{"compound": "Ni5Ir3", "space_group": "Cmmm", "system": "neutral nickel vacancy defect (site 2 of 3), 32 atoms per supercell", "method": "GGA-PBEsol", "density of states within about 0.4 eV of the Fermi energy [states/eV per atom]": 1.539}
{"compound": "TlSe-type In0.5Ga0.5Se", "space_group": "I4/mcm", "system": "neutral gallium on the selenium site, 32 atoms per supercell", "method": "HSE", "density of states within about 0.4 eV of the Fermi energy [states/eV per atom]": 0.091}
{"compound": "FeBe12", "space_group": "I4/mmm", "system": "iron-site copper, substitution level 1/4", "method": "HISS", "density of states within about 0.4 eV of the Fermi energy [states/eV per atom]": 0.113}
{"compound": "Sn3NbS7Se", "space_group": "P3m1", "system": "selenium-site arsenic, substitution level 1/4", "method": "HSE06+D3(BJ)", "density of states within about 0.4 eV of the Fermi energy [states/eV per atom]": 0.136}
{"compound": "Al6MoTi", "space_group": "P4/mmm", "system": "neutral nitrogen at an interstitial site, 32 atoms per supercell", "method": "r²SCAN", "density of states within about 0.4 eV of the Fermi energy [states/eV per atom]": 0.285}
{"compound": "FeV3Hf2", "space_group": "R-3m", "system": "neutral hafnium on the iron site, 24 atoms per supercell", "method": "r²SCAN", "density of states within about 0.4 eV of the Fermi energy [states/eV per atom]": 1.046}
{"compound": "ZnAgPd2", "space_group": "P4/mmm", "method": "WC", "density of states within about 0.4 eV of the Fermi energy [states/eV per atom]": 0.263}
{"compound": "Lu2Ru2O7", "space_group": "Fd-3m", "system": "Pb substituting for Ru, 1 in 8", "method": "r2SCAN+rVV10", "density of states within about 0.4 eV of the Fermi energy [states/eV per atom]": 0.185, "degree of spin polarisation around E_F [%]": -97.22, "net μ_spin per cell [μ_B]": 14, "largest local spin magnetic moment μ_spin [μ_B]": 1.357}
{"compound": "La2PdCu3Sn4", "space_group": "C222", "method": "GGA-PBEsol", "density of states within about 0.4 eV of the Fermi energy [states/eV per atom]": 0.442}
{"compound": "SnZrTe4", "space_group": "Imma", "system": "neutral tin vacancy defect, 24 atoms per supercell", "method": "r2SCAN-L", "density of states within about 0.4 eV of the Fermi energy [states/eV per atom]": 0.628}
{"compound": "Ti2NbMo3", "space_group": "C2", "system": "Cr substituting for Mo (next to 6 Mo, 4 Nb and 4 Ti), 1 in 12", "method": "r²SCAN", "density of states within about 0.4 eV of the Fermi energy [states/eV per atom]": 0.902}
{"compound": "Pd2Y3", "space_group": "R-3", "system": "neutral hydrogen at an interstitial site, 30 atoms per supercell", "method": "MS-PBEl", "density of states within about 0.4 eV of the Fermi energy [states/eV per atom]": 0.920}
{"compound": "PdCo9B4P2", "space_group": "Cmme", "system": "middle dopant–dopant configuration", "method": "GGA-PBEsol", "density of states within about 0.4 eV of the Fermi energy [states/eV per atom]": 0.930, "degree of spin polarisation around E_F [%]": -10.44, "net μ_spin per cell [μ_B]": 3.471, "largest local spin magnetic moment μ_spin [μ_B]": 0.455, "defect–defect interaction energy (negative if attractive) [eV]": -0.107}
{"compound": "La2Ni2Sn", "space_group": "P4/mbm", "method": "HSE12", "density of states within about 0.4 eV of the Fermi energy [states/eV per atom]": 0.408}
{"compound": "ZnNbF6", "space_group": "P312", "system": "neutral Nb interstitial, 24-atom cell", "method": "TM", "density of states within about 0.4 eV of the Fermi energy [states/eV per atom]": 0.585}
{"compound": "PdZrGe", "space_group": "P21/m", "method": "optB88-vdW", "density of states within about 0.4 eV of the Fermi energy [states/eV per atom]": 0.375}
{"compound": "ScBaB2O6", "space_group": "R-3", "system": "neutral barium vacancy defect, 40 atoms per supercell", "method": "SCAN+rVV10", "density of states within about 0.4 eV of the Fermi energy [states/eV per atom]": 0.507}
{"compound": "TiCu2Al", "space_group": "Fm-3m", "system": "Pt substituting for Al, 1 in 8", "method": "r²SCAN", "density of states within about 0.4 eV of the Fermi energy [states/eV per atom]": 0.377}
{"compound": "YMn2Si", "space_group": "R3m", "method": "GGA-PBEsol", "density of states within about 0.4 eV of the Fermi energy [states/eV per atom]": 0.831}
{"compound": "Ga3Co4Cr", "space_group": "P4/mmm", "system": "neutral cobalt vacancy defect (8-fold site), 32 atoms per supercell", "method": "r2SCAN+rVV10", "remark": "doubtful", "density of states within about 0.4 eV of the Fermi energy [states/eV per atom]": 0.505, "degree of spin polarisation around E_F [%]": 41.12, "net μ_spin per cell [μ_B]": 16.05, "largest local spin magnetic moment μ_spin [μ_B]": 1.742}
{"compound": "Cu2AgAu", "space_group": "Pmmm", "system": "neutral silver on the copper site, 32 atoms per supercell", "method": "GGA-PBEsol", "density of states within about 0.4 eV of the Fermi energy [states/eV per atom]": 0.271}
{"compound": "AlAg5Au2", "space_group": "Pbam", "system": "neutral gold vacancy defect, 32 atoms per supercell", "method": "r2SCAN-L", "density of states within about 0.4 eV of the Fermi energy [states/eV per atom]": 0.286}
{"compound": "Cu5NiCo2", "space_group": "Pmm2", "method": "r²SCAN", "density of states within about 0.4 eV of the Fermi energy [states/eV per atom]": 0.619, "degree of spin polarisation around E_F [%]": -35.61, "largest local spin magnetic moment μ_spin [μ_B]": 1.919}
{"compound": "Hf3TaS2Te3Se3", "space_group": "Pm", "method": "HISS+SOC", "density of states within about 0.4 eV of the Fermi energy [states/eV per atom]": 0.236}
{"compound": "Sc3Mn2IrGe3", "space_group": "Amm2", "method": "BLYP", "density of states within about 0.4 eV of the Fermi energy [states/eV per atom]": 0.727, "degree of spin polarisation around E_F [%]": -28.83, "largest local spin magnetic moment μ_spin [μ_B]": 2.767}
{"compound": "Zn2WTi3", "space_group": "P4/mmm", "system": "zinc-site gold, substitution level 1/8", "method": "vdW-DF2", "density of states within about 0.4 eV of the Fermi energy [states/eV per atom]": 0.922}
{"compound": "Pd3Co3Fe2", "space_group": "P-4m2", "method": "GGA-PBEsol", "density of states within about 0.4 eV of the Fermi energy [states/eV per atom]": 0.846, "degree of spin polarisation around E_F [%]": -55.42, "largest local spin magnetic moment μ_spin [μ_B]": 3.047}
{"compound": "Nb6CuAs2", "space_group": "P-62m", "method": "r²SCAN", "density of states within about 0.4 eV of the Fermi energy [states/eV per atom]": 0.779, "highest phonon frequency at q = 0 for the cell used in the calculation [1/cm]": 292.1}
{"compound": "Ba2Pt8As", "space_group": "Cm", "system": "neutral Ba vacancy, 33-atom cell", "method": "GGA-PBEsol", "density of states within about 0.4 eV of the Fermi energy [states/eV per atom]": 0.594}
{"compound": "NbYAsO", "space_group": "P4/nmm", "system": "neutral yttrium on the niobium site, 32 atoms per supercell", "method": "HSE", "density of states within about 0.4 eV of the Fermi energy [states/eV per atom]": 0.311}
{"compound": "InIr2Sc", "space_group": "P4/mmm", "system": "neutral scandium vacancy defect, 32 atoms per supercell", "method": "r²SCAN", "density of states within about 0.4 eV of the Fermi energy [states/eV per atom]": 0.381}
{"compound": "HgLiCsF6", "space_group": "P312", "method": "HSE12s", "remark": "doubtful: the cells may differ in a second way, such as a distortion that only some of them made, so their differences needn't come from the stated change", "density of states within about 0.4 eV of the Fermi energy [states/eV per atom]": 0.590}